Calculated properties

r2SCAN+rVV10 run on C15H14BrNO4 (P1) finished: average partial charge on carbon by Bader partitioning = 0.35 e, average partial charge on hydrogen by Bader partitioning = 0.07 e, average partial charge on oxygen by Bader partitioning = -1.20 e, average partial charge on nitrogen by Bader partitioning = -1.27 e, average partial charge on bromine by Bader partitioning = -0.14 e
r²SCAN run on SrCa3Zn4 (P4/mmm, no. 123) finished: average partial charge on strontium by Bader partitioning = 1.22 e, average partial charge on calcium by Bader partitioning = 1.29 e, average partial charge on zinc by Bader partitioning = -1.27 e
r²SCAN run on Hf4AuC2N (R-3m, no. 166) finished: average partial charge on hafnium by Bader partitioning = 1.95 e, average partial charge on gold by Bader partitioning = -1.41 e, average partial charge on carbon by Bader partitioning = -2.22 e, average partial charge on nitrogen by Bader partitioning = -1.94 e
r²SCAN run on CoNi3As2 (Ibam) finished: average partial charge on cobalt by Bader partitioning = 0.09 e, average partial charge on nickel by Bader partitioning = 0.16 e, average partial charge on arsenic by Bader partitioning = -0.29 e
r²SCAN run on CoPd2Cu (R-3m, no. 166) finished: average partial charge on cobalt by Bader partitioning = 0.37 e, average partial charge on palladium by Bader partitioning = -0.27 e, average partial charge on copper by Bader partitioning = 0.17 e
r²SCAN run on MoSb2 (Cmc21, no. 36) finished: average partial charge on molybdenum by Bader partitioning = 0.34 e, average partial charge on antimony by Bader partitioning = -0.17 e
r²SCAN run on Ti6NbIn5 (Cmmm, no. 65) finished: average partial charge on titanium by Bader partitioning = 0.86 e, average partial charge on niobium by Bader partitioning = -0.52 e, average partial charge on indium by Bader partitioning = -0.93 e
r2SCAN+rVV10 run on K3AcBr6 (P21/c) finished: average partial charge on potassium by Bader partitioning = 0.85 e, average partial charge on actinium by Bader partitioning = 2.16 e, average partial charge on bromine by Bader partitioning = -0.79 e
r2SCAN+rVV10 run on CsCrP2O2Se4S (C2, no. 5) finished: average partial charge on cesium by Bader partitioning = 0.86 e, average partial charge on chromium by Bader partitioning = 1.28 e, average partial charge on phosphorus by Bader partitioning = 1.37 e, average partial charge on oxygen by Bader partitioning = -1.47 e, average partial charge on selenium by Bader partitioning = -0.36 e, average partial charge on sulfur by Bader partitioning = -0.51 e
r²SCAN run on Ti4CuC2S (P-6m2, no. 187) finished: average partial charge on titanium by Bader partitioning = 1.58 e, average partial charge on copper by Bader partitioning = -0.97 e, average partial charge on carbon by Bader partitioning = -2.04 e, average partial charge on sulfur by Bader partitioning = -1.29 e
r²SCAN run on WMo2MnB4 (Amm2, no. 38) finished: average partial charge on tungsten by Bader partitioning = 0.85 e, average partial charge on molybdenum by Bader partitioning = 0.75 e, average partial charge on manganese by Bader partitioning = 0.73 e, average partial charge on boron by Bader partitioning = -0.77 e
r²SCAN run on Nb12CuSn3 (Pmmm, no. 47) finished: average partial charge on niobium by Bader partitioning = 0.32 e, average partial charge on copper by Bader partitioning = -0.89 e, average partial charge on tin by Bader partitioning = -0.99 e
r²SCAN run on La3Ag4Zn4 (Immm, no. 71) finished: average partial charge on lanthanum by Bader partitioning = 1.46 e, average partial charge on silver by Bader partitioning = -0.71 e, average partial charge on zinc by Bader partitioning = -0.39 e
r2SCAN+U run on AlPuF6 (Fm-3m) finished: average partial charge on aluminum by Bader partitioning = 2.65 e, average partial charge on plutonium by Bader partitioning = 2.40 e, average partial charge on fluorine by Bader partitioning = -0.84 e
r²SCAN run on Zn2MnWN4 (I-42m, no. 121) finished: average partial charge on zinc by Bader partitioning = 1.14 e, average partial charge on manganese by Bader partitioning = 1.36 e, average partial charge on tungsten by Bader partitioning = 2.45 e, average partial charge on nitrogen by Bader partitioning = -1.52 e
r²SCAN run on K3LiAs2O7 (C2221, no. 20) finished: average partial charge on potassium by Bader partitioning = 0.87 e, average partial charge on lithium by Bader partitioning = 0.90 e, average partial charge on arsenic by Bader partitioning = 2.76 e, average partial charge on oxygen by Bader partitioning = -1.29 e
r2SCAN+rVV10 run on RbNaSr2Br6 (R3, no. 146) finished: average partial charge on rubidium by Bader partitioning = 0.85 e, average partial charge on sodium by Bader partitioning = 0.89 e, average partial charge on strontium by Bader partitioning = 1.60 e, average partial charge on bromine by Bader partitioning = -0.82 e
r²SCAN run on Co3Ni2Rh (Fddd, no. 70) finished: average partial charge on cobalt by Bader partitioning = 0.21 e, average partial charge on nickel by Bader partitioning = -0.07 e, average partial charge on rhodium by Bader partitioning = -0.49 e
r²SCAN run on CaCuZn2 (Cmcm, no. 63) finished: average partial charge on calcium by Bader partitioning = 1.36 e, average partial charge on copper by Bader partitioning = -0.65 e, average partial charge on zinc by Bader partitioning = -0.36 e
r²SCAN run on Cr4GaAlC2 (P-6m2, no. 187) finished: average partial charge on chromium by Bader partitioning = 0.78 e, average partial charge on gallium by Bader partitioning = -0.37 e, average partial charge on aluminum by Bader partitioning = 0.31 e, average partial charge on carbon by Bader partitioning = -1.53 e
r²SCAN run on Li3PbF7 (Cm, no. 8) finished: average partial charge on lithium by Bader partitioning = 0.93 e, average partial charge on lead by Bader partitioning = 2.51 e, average partial charge on fluorine by Bader partitioning = -0.75 e
r²SCAN run on Sc5PdPt2 (Pbam, no. 55) finished: average partial charge on scandium by Bader partitioning = 1.51 e, average partial charge on palladium by Bader partitioning = -2.44 e, average partial charge on platinum by Bader partitioning = -2.56 e
r²SCAN run on SrSi6N8 (Imm2, no. 44) finished: average partial charge on strontium by Bader partitioning = 1.65 e, average partial charge on silicon by Bader partitioning = 2.92 e, average partial charge on nitrogen by Bader partitioning = -2.40 e
r²SCAN run on Sc2TiNi9 (P4/mmm) finished: average partial charge on scandium by Bader partitioning = 1.50 e, average partial charge on titanium by Bader partitioning = 1.45 e, average partial charge on nickel by Bader partitioning = -0.49 e